Calculated properties

| crystal | symmetry | theory | remark | result | experiment |
|---|---|---|---|---|---|
| VFeNaO₄ | #82 | r²SCAN+rVV10 | - | largest atom-resolved magnetic moment 3.17 Bohr magnetons; saturation magnetisation μ_0M_s 0.00 T; energy of the lowest non-ferromagnetic order relative to the ferromagnetic state -24.5 meV per magnetic atom | - |
| PbCrO3 | Pnma | r²SCAN+U | - | largest atom-resolved magnetic moment 2.24 Bohr magnetons; saturation magnetisation μ_0M_s 0.44 T; absolute spin polarisation at the Fermi level 21 %; energy of the lowest non-ferromagnetic order relative to the ferromagnetic state 64 meV per magnetic atom | PbCrO3 (perovskite, Pm-3m): ordered moment 1.9 μB (for Cr, neutron diffraction) |
| CoCl₂ | #64 | r²SCAN+rVV10 | - | largest atom-resolved magnetic moment 2.60 Bohr magnetons; saturation magnetisation μ_0M_s 0.00 T; energy of the lowest non-ferromagnetic order relative to the ferromagnetic state -2 meV per magnetic atom | CoCl2 (rhombohedral, R-3m): ordered moment 3.1 μB (for Co, neutron diffraction) |
| VCsSe₂ | #2 | r²SCAN | - | largest atom-resolved magnetic moment 1.52 Bohr magnetons; saturation magnetisation μ_0M_s 0.00 T; energy of the lowest non-ferromagnetic order relative to the ferromagnetic state -29 meV per magnetic atom | - |
| V₂NaSiO₆ | #5 | r²SCAN+U | - | largest atom-resolved magnetic moment 1.54 Bohr magnetons; saturation magnetisation μ_0M_s 0.31 T; energy of the lowest non-ferromagnetic order relative to the ferromagnetic state 14 meV per magnetic atom | - |
| FeLi₂GeO₄ | #31 | r²SCAN+U | - | largest atom-resolved magnetic moment 3.33 Bohr magnetons; saturation magnetisation μ_0M_s 0.00 T; energy of the lowest non-ferromagnetic order relative to the ferromagnetic state -4 meV per magnetic atom | - |
| RaRhO3 | P63/mmc | r²SCAN | the magnetic order is undecided | largest atom-resolved magnetic moment 0.23 Bohr magnetons; saturation magnetisation μ_0M_s 0.08 T; absolute spin polarisation at the Fermi level 60 %; energy of the lowest non-ferromagnetic order relative to the ferromagnetic state 2 meV per magnetic atom | - |
| AgCsF₅ | #46 | r²SCAN+rVV10 | the magnetic order is undecided | largest atom-resolved magnetic moment 0.48 Bohr magnetons; saturation magnetisation μ_0M_s 0.09 T; energy of the lowest non-ferromagnetic order relative to the ferromagnetic state 0.0 meV per magnetic atom | - |
| EuLa₂O₂F₄ | #164 | r²SCAN | the magnetic order is undecided | largest atom-resolved magnetic moment 6.77 Bohr magnetons; saturation magnetisation μ_0M_s 0.56 T; energy of the lowest non-ferromagnetic order relative to the ferromagnetic state 0.0 meV per magnetic atom | - |
| Mo₂KBr₇ | #63 | r²SCAN+rVV10 | - | largest atom-resolved magnetic moment 1.73 Bohr magnetons; saturation magnetisation μ_0M_s 0.00 T | - |
| CuLiO₂ | #59 | r²SCAN | - | largest atom-resolved magnetic moment 0.91 Bohr magnetons; saturation magnetisation μ_0M_s 0.00 T; energy of the lowest non-ferromagnetic order relative to the ferromagnetic state -99 meV per magnetic atom | - |
| Ba2CaCuCr2F14 | C2/c | r²SCAN+U | the magnetic order is undecided | largest atom-resolved magnetic moment 2.38 Bohr magnetons; saturation magnetisation μ_0M_s 0.22 T; energy of the lowest non-ferromagnetic order relative to the ferromagnetic state -8 meV per magnetic atom | - |
| Co₂O₅P | #15 | r²SCAN+rVV10 | - | largest atom-resolved magnetic moment 2.74 Bohr magnetons; saturation magnetisation μ_0M_s 0.00 T; energy of the lowest non-ferromagnetic order relative to the ferromagnetic state -139 meV per magnetic atom | - |
| Fe₂YB₂ | #70 | GGA-PBE | - | largest atom-resolved magnetic moment 0.12 Bohr magnetons; saturation magnetisation μ_0M_s 0.04 T; absolute spin polarisation at the Fermi level 33 %; energy of the lowest non-ferromagnetic order relative to the ferromagnetic state 0.0 meV per magnetic atom | - |
| CoSr₂H₆ | #225 | r²SCAN | - | largest atom-resolved magnetic moment 0.52 Bohr magnetons; saturation magnetisation μ_0M_s 0.00 T; absolute spin polarisation at the Fermi level 0.0 %; energy of the lowest non-ferromagnetic order relative to the ferromagnetic state -32 meV per magnetic atom | - |
| VAlLiO₄ | #74 | r²SCAN+U | - | largest atom-resolved magnetic moment 0.78 Bohr magnetons; saturation magnetisation μ_0M_s 0.00 T; energy of the lowest non-ferromagnetic order relative to the ferromagnetic state -16 meV per magnetic atom | - |